Simulation summary

Compound, Symmetry, Theory, Remark, Average of the 6 shortest interatomic distances from the Mo site [Å]
MoSSe, "P21/m, monoclinic", r2SCAN+rVV10, -, 2.502
Hf2MoSe8Zr, "C2/m, monoclinic", r2SCAN+rVV10, not the ground state, 2.611
Mo2Se6Ti, "C2/m, monoclinic", rVV10, -, 2.615
HfMo2PtS8, "C2/m, monoclinic", PBEsol, -, 2.411
AuMoSe4, "P2/m, monoclinic", r2SCAN, -, 2.546
ordered MoS0.5Se0.5Te, "Pm, monoclinic", r2SCAN+rVV10, -, 2.635
ordered MoS1.5Se0.5, "Pm, monoclinic", r2SCAN+rVV10, -, 2.468